{"compound": "Si", "space_group": "Fd-3m, no. 227", "system": "cleavage along a (111) plane doped with As at Si sites, arsenic sheet concentration 7.8/nm², equivalent to 1 in each primitive planar cell, neutral supercell, split at an interlayer distance of 2.36 Å", "method": "r²SCAN", "remark": "the guests' form in the crystal is probably only metastable", "largest atomic magnetic moment (at a rigid opening of 0.45 Å) [μB]": 0.09, "largest atomic magnetic moment (at a rigid opening of 0.65 Å) [μB]": 0.14, "largest atomic magnetic moment (at a rigid opening of 0.9 Å) [μB]": 0.19, "largest atomic magnetic moment (at a rigid opening of 1.4 Å) [μB]": 0.24, "largest atomic magnetic moment (at a rigid opening of 2.2 Å) [μB]": 0.26, "largest atomic magnetic moment (rigidly separated, far apart) [μB]": 0.26}